Simulation summary

Task: estimate the r²SCAN+U result for NpY<sub>2</sub>CeO<sub>8</sub> in Pmmm, No. 47.
Answer: V/N 12.7 Å³ per atom

Task: estimate the r²SCAN+rVV10 result for Y6GeTe3Se2 in C2/m.
Answer: V/N 26.6 Å³ per atom